Simulation summary

Br$_3$ClNa$_4$ in Pm$\bar{3}$m, +2% (001) biaxial strain, out-of-plane dimension fixed by r²SCAN -> harmonic average of the effective mass of holes over crystal directions 1.142 m0, strain energy per atom 3.664 meV per atom, average of the two in-plane principal stresses (tension taken as positive) 1.204 GPa
BaO$_9$Pb$_2$Ti$_3$ in Cmmm by PBEsol -> harmonic average of the effective mass of holes over crystal directions 0.620 m0
Ba$_2$BiO$_6$Ta in Pmm2, ε_[001] = +1%, uniaxial by GLLB-SC (remark: doubtful) -> harmonic average of the effective mass of holes over crystal directions 1.237 m0
SnC2O6 in C222 by mBJ -> harmonic average of the effective mass of holes over crystal directions 3.106 m0
BaSrPb2O6 in Imm2, +4.5% shear strain between [100] and [010] by WC -> harmonic average of the effective mass of holes over crystal directions 2.057 m0, strain energy per atom 2.743 meV per atom, shear stress 1.291 GPa
LuO$_7$Si$_2$Y in C2/c by mBJ -> harmonic average of the effective mass of holes over crystal directions 3.175 m0
BaSr2Ti2SnO9 in P3m1, +3% biaxial strain in the (11-20) plane by PBE (remark: doubtful) -> harmonic average of the effective mass of holes over crystal directions 1.290 m0
Cu$_2$O$_2$Pb in C2/c by PBE (remark: doubtful) -> harmonic average of the effective mass of holes over crystal directions 1.407 m0
SeTe$_2$Zn$_3$ in P3m1, ε$_{biax}$ = -1% in the (0001) plane by r²SCAN -> harmonic average of the effective mass of holes over crystal directions 0.301 m0, strain energy per atom 1.882 meV per atom, average of the two in-plane principal stresses (tension taken as positive) -1.129 GPa
Sn4Se5S3 in Cm by PBE+D3(BJ) -> harmonic average of the effective mass of holes over crystal directions 0.769 m0, G$_{Hill}$ 20.82 GPa, E$_{VRH}$ 51.96 GPa, Poisson's ratio (Voigt–Reuss–Hill average) 0.248
AlGaO$_3$ in R32 by PBE (remark: doubtful) -> harmonic average of the effective mass of holes over crystal directions 1.516 m0
cubic F$_6$K$_2$Si in Fm$\bar{3}$m by r²SCAN (remark: doubtful) -> harmonic average of the effective mass of holes over crystal directions 5.607 m0